Calculated properties

r²SCAN (free layers: 3, k points: 12, layers: 6) predicts that chemisorbed O on 1 ML of Rh on Os-covered Ru(0001) strained by +3% has a O adsorption energy at 1/4 ML of -2.11 eV and a change in work function at 1/4 ML of 0.56 eV.

the mean of r²SCAN and BEEF-vdW gives oxygen on a monolayer of Cu on Ni on Cu(111) at +2.7% strain a O adsorption energy at 1/4 ML of -1.71 eV, a O adsorption energy from 1/4 to 1/2 ML of -0.45 eV and an energy of swapping the top two layers under oxygen of -0.36 eV/atom.

the mean of r²SCAN and BEEF-vdW gives the O/Ni(1 ML)/Co/Ni(111) system a O adsorption energy at 1/4 ML of -2.19 eV, a O adsorption energy from 1/4 to 1/2 ML of -1.18 eV, a O adsorption energy from 1/2 to 1 ML of 0.32 eV, a change in work function at 1/4 ML of 0.99 eV, a upright O vibration at 1/4 ML of 498 cm⁻¹ and an energy of swapping the top two layers under oxygen of -0.064 eV/atom.

the mean of r²SCAN and BEEF-vdW gives O/Cu(111) a O adsorption energy at 1/4 ML of -1.55 eV, a O adsorption energy from 1/4 to 1/2 ML of -0.22 eV, a O adsorption energy from 1/2 to 1 ML of 1.20 eV, a change in work function at 1/4 ML of 0.98 eV, a upright O vibration at 1/4 ML of 461 cm⁻¹ and an energy of swapping the top two layers under oxygen of 0.00 eV/atom.